DFT results

Crystal; Space group; System; Functional; Remark; Result
diamond cubic silicon; -; gold–tin complex (AuSi–SnSi), charge 0, spin 1/2, about Cs symmetry, nucleus: Si with 3 Si at 2.32 to 2.37 Å and 1 Au at 2.40 Å, with the most spin, mean of 2 alike; r2SCAN on HSE06 geometries; the isotropic part lacks core polarization; "isotropic hyperfine interaction with the ²⁹Si nucleus -89.8 MHz; anisotropic HF interaction constant b for ²⁹Si (defined by A∥ = a + 2b) -22.5 MHz"
defective α-AlF3(01-12) surface with one AlF3 added as an ad-unit; -; "ligand transfer F* + Al(CH3)3 → CH3* + AlF(CH3)2, which hands CH3 to the added Al atom (originally bonded to 5 F; already with 2 CH3 in place of as many F), 1.92 nm² slab cell"; r2SCAN+rVV10; -; change in zero-point energy on adsorption, before reaction 0.01 eV
zinc-blende boron arsenide; -; silicon–hydrogen complex (Si_B–H_i), lowest formation energy configuration for each q; HSE; not checked against measurements; "relaxation volume in charge state 0 15.8 Å3; dE_f/dε for biaxial strain in the (001) plane, tension positive, q = 0 -219 meV/%; strain derivative of the defect formation energy for uniaxial stress along [110] (tensile strain positive), charge state 0, minimum over defect orientations -137 meV/%; strain derivative of the defect formation energy for uniaxial stress along [110] (tensile strain positive), charge state 0, maximum over defect orientations -77 meV/%"
cubic NiSi2 (nickel disilicide); Fm-3m; iron replacing silicon (FeSi), rich limits from the elemental reference phases or the onset of spontaneous vacancy formation, neglecting secondary compound phases; r²SCAN; not checked against measurements; "defect formation energy of dissolved Fe, Ni-rich chemical potentials, bulk Fe reference -0.27 eV; defect formation energy of dissolved Fe, Si-rich chemical potentials, bulk Fe reference -0.10 eV"
Ge-substituted ZnO (P63mc, Zn-site dopant fraction 2.08%, dopant density 8.8×10²⁰ cm⁻³); -; neutral dopant in a 3m configuration, repeated periodically, cell clamped at the dopant-free r2SCAN lattice; r²SCAN; not checked against measurements; average linear lattice strain if the cell were allowed to relax 0.208 %
glassy ZrSiO4; -; reaction Si-O + NH3 → Si-NH2 + H-O of one molecule with one Si-O bond, at the TS of a bond of 1.64 Å taken as typical, attacked Si having 4 O neighbours, leaving O having 1 Si and 2 Zr neighbours at 113° and 132° from the bond; r2SCAN+rVV10; "a learned potential made the glass; other bonds change too"; "r(Si_attacked–O_leaving) 1.72 Å; Si···N separation of the attacked centre and the guest molecule's N 2.40 Å; internuclear distance r from the transferred H to the N of the attacking molecule 2.35 Å; distance between the leaving-group oxygen and the transferring hydrogen 1.04 Å"
the gas-phase protolysis Ni(CH2CHCH2)Cp + HN(CH3)2 → Ni(N(CH3)2)Cp + CH3CHCH2; -; -; ωB97X-D3(BJ); -; "Ni–C bond distance (reacting bond, first reactant) 1.94 Å; first-reactant Mayer bond order for the Ni–C bond that undergoes reaction 1.96; Hirshfeld charge of Ni in the first reactant 0.10 e; bond distance d(H–N) (reactant 2, reacting bond) 1.01 Å; Mayer bond order of the second reactant's reacting hydrogen–nitrogen bond 0.98"
a-InZnO (In:Zn = 2:1); -; "H atom (neighbours In at 1.92 Å (which has 4 O), In at 2.03 Å (4 O); nearest O at 2.63 and 2.65 Å) at an O vacancy holding one H (charge +1; as H on metal; the missing O was bonded to 3 In and 1 Zn; nearest metals In at 2.1 Å, Zn at 2.4 Å, In at 2.6 Å, In at 2.7 Å and In at 3.0 Å)"; LAK on r2SCAN geometries; "such values missed their lab check, which had only other elements; a learned potential made the glass; includes a lasting rearrangement of the glass"; "C_Q(²H) 0.045 MHz; EFG tensor asymmetry 0.43"
tetragonal GaAlSb2; P-4m2; silicon replacing aluminum (SiAl), ordered alloy; DD-RSH-CAM; this method missed its lab check; "highest stable charge state 1 e; lowest stable charge state q 0.00 e"
clean Cu(111); -; "reaction Cl* + SiH3* → SiH3Cl (ligand's removal by a reducing agent's fragment; following SiH3Cl → SiH3* + Cl*; the grafted Si is bonded to three Cu of the surface), in-plane supercell area 0.88 nm²"; r2SCAN+rVV10; -; "q_Bader of the reacting Si atom at the TS 1.96 e; q_Bader of the reacting H atom at the TS -0.56 e; q_Bader of the reacting Cl atom at the TS -0.60 e"
cubic InP (indium phosphide); F-43m; Be interstitial at the In-core 30° Shockley partial dislocation, Burgers vector 1/6⟨112⟩, line along ⟨110⟩, glide plane (111), core structure: glide set, with its core atoms paired along the line, one defect per 16.7 Å of line; r²SCAN; "not checked against measurements; includes the potential of a charged line, which depends on the cell"; ε(+2/0) − E_VBM,bulk at the core 0.82 eV
O2 coadsorbed with acac on Ru(10-15) (acac preadsorbed at 1.8 nm⁻²); -; 1.69 nm² cell, acac: acetylacetonate; rev-vdW-DF2; "an adsorbed state may be short-lived; only a state on top of the layer, and a chemisorbed one may have been missed; it may split as it lands"; "q_Bader(ads) -0.16 e; adsorption-induced work function change 0.42 eV; highest harmonic wavenumber of the adsorbate 1386 cm^-1"
a-InZnO (In:Zn = 1:3); -; "Zn atom (bonded to 4 O; 3.53 Å from the defect) at an O vacancy (charge 0; the missing O was bonded to 1 In and 3 Zn; nearest metals Zn at 1.8 Å, Zn at 1.9 Å, In at 2.2 Å, Zn at 2.8 Å and Zn at 3.4 Å)"; r²SCAN; "not checked against measurements; a learned potential made the glass; with the core hole its sign may differ"; "ΔE_B(Zn 1s, initial state) with respect to the pristine-film Zn average -0.22 eV; initial-state zinc 1s core-electron binding energy minus that of the same atom without the defect 0.09 eV"
the aqueous cleavage of the Si-N bond of Si(OSiH3)2(NH2)-NHSiH3 (a cluster model of silicon oxynitride) by water (helped by NH3); -; 3 further explicit waters, etchant at 1 mol/L, an alternative to the lowest path found, associative path; LC-ωPBE-D3(BJ)/SMD//B3LYP-D4; "this method missed its lab check; ωB97M-V's Si-N barriers are far below those from measured etch rates"; activation free energy at 25 °C (largest rise from the reactants or any earlier minimum) 52.0 kJ mol⁻¹
α-Al2O3; R-3c; C on Al's site next to Ga on Al's site, charge +2, spin 1/2, about C1 symmetry, nucleus: Ga with 5 O at 1.81 to 2.12 Å, part of the defect, 4.26 Å from the atom with the most spin; HSE; -; "⁶⁹Ga quadrupolar coupling constant C_Q 31.6 MHz; asymmetry parameter of the electric-field-gradient (EFG) tensor 0.65; Voronoi spin population of the atom 0.000 electrons"
monoclinic zirconia; P2_1/c; aluminum–carbon complex (AlZr–CO), charge +2, at a 3-fold site of O, C1 symmetry, local vibrational mode: the 2nd highest of 2, mainly a stretch of O-C; PBEsol at r2SCAN's lattice; its lab check passed, but had no case like this; mode frequency (harmonic) 1036 cm^-1